Calculated properties

Within r2SCAN, hexagonal Au5 La1 (space group P6/mmm) is found to have a width of hyperbolic range of 0.00 eV and a mean interband ε2 from 800 to 2500 nm of 34.